First-principles data

[r2SCAN] hcp Ir, biaxial ε∥ = +1%, (0001) plane (remark: doubtful): mean Fermi velocity = 5.123 10⁵ m/s, energy relative to the unstrained cell = 5.418 meV/atom
[RPBE] B2 AuCd (remark: doubtful): mean Fermi velocity = 15.06 10⁵ m/s
[r2SCAN] AlCuNb2 (Pmmm) (remark: doubtful): mean Fermi velocity = 3.725 10⁵ m/s
[LDA] HgInLi2 (Fm-3m), external pressure of 2 GPa (remark: doubtful): mean Fermi velocity = 13.23 10⁵ m/s
[PBEsol] AlCuO2 (P3m1): mean Fermi velocity = 1.122 10⁵ m/s
[PBE] PdAgLi2 (Fm-3m) (remark: doubtful): mean Fermi velocity = 9.415 10⁵ m/s
[PBEsol] hcp Co (remark: doubtful): mean Fermi velocity = 3.471 10⁵ m/s
[RPBE] PdSb (F-43m) (remark: doubtful): mean Fermi velocity = 7.482 10⁵ m/s
[PBEsol] AlCuCo (I4mm), constrained to the CoAgAl lattice: mean Fermi velocity = 3.251 10⁵ m/s, Drude plasma energy (mean over directions) = 4.059 eV, Drude plasma energy (in the basal plane) = 4.025 eV, Drude plasma energy (along c) = 4.126 eV, resistivity times mean free path, ρλ (mean over directions) = 12.42 10⁻¹⁶ Ω m², resistivity times mean free path, ρλ (in the basal plane) = 12.03 10⁻¹⁶ Ω m²
[PBEsol] NbVN2 (P3m1), +2% uniaxial strain along [1-100]: mean Fermi velocity = 2.627 10⁵ m/s
[LDA] In3La (Pm-3m) (remark: doubtful): mean Fermi velocity = 6.015 10⁵ m/s
[PBE] ordered Sn0.5Ge0.5 (P2/c) (remark: doubtful): mean Fermi velocity = 9.879 10⁵ m/s